## t-zirconium oxide
TPSS results
remark: doubtful: it includes the strain energy of another functional's geometry
ΔE (vs. P21/c phase): 26.34 meV/atom

## Bi2O3 (space group P-3m1)
MS2 results
remark: doubtful: it includes the strain energy of another functional's geometry
ΔE (vs. P21/c phase): 88.58 meV/atom

## ZrSe2 (space group Fm-3m)
PET-OMat-S (machine-learned potential) results
remark: doubtful: it includes the strain energy of another functional's geometry
ΔE (vs. P21/c phase): 216.3 meV/atom

## AsS (space group P63mc)
DFT-LDA results
remark: doubtful: it includes the strain energy of another functional's geometry
ΔE (vs. P21/c phase): 440.6 meV/atom

## orthorhombic ZnGeN2 (space group Pna21)
DFT (PBEsol) results
ΔE (vs. P21/c phase): -79.82 meV/atom

## tetragonal hafnium dioxide
r2SCAN meta-GGA results
remark: doubtful: it includes the strain energy of another functional's geometry
ΔE (vs. P21/c phase): 47.38 meV/atom

## SbNbO4 (space group Pnna)
PET-OMAD-S+D3(BJ) (machine-learned potential) results
ΔE (vs. P21/c phase): -25.73 meV/atom

## cubic NaSb (space group Fm-3m, No. 225)
MS2 results
remark: doubtful: it includes the strain energy of another functional's geometry
ΔE (vs. P21/c phase): 646.0 meV/atom

## tetragonal zirconium(IV) sulfide (space group P4_2/nmc, No. 137)
LDA (VWN) results
remark: doubtful: it includes the strain energy of another functional's geometry
ΔE (vs. P21/c phase): 170.8 meV/atom

## tetragonal HfVO4 (space group I-4m2, No. 119)
PET-OMat-S (machine-learned potential) results
ΔE (vs. P21/c phase): 13.42 meV/atom

## bridgmanite (MgSiO3) (space group Pnma)
r2SCAN meta-GGA results
ΔE (vs. P21/c phase): 200.9 meV/atom

## tetragonal TiVO4 (space group I-4m2, No. 119)
PET-OMat-S (machine-learned potential) results
ΔE (vs. P21/c phase): 7.59 meV/atom

## HMnO2 (space group Pnma), started as Pmc21
PBE+U results
remark: not the ground state; doubtful: it includes the strain energy of another functional's geometry
ΔE (vs. P21/c phase): -0.63 meV/atom

## tetragonal RDP
r2SCAN meta-GGA results
ΔE (vs. P21/c phase): 1.07 meV/atom

## tetragonal VNbO4 (space group I-4m2, No. 119)
DFT (PBE) results
remark: doubtful: it includes the strain energy of another functional's geometry
ΔE (vs. P21/c phase): 38.19 meV/atom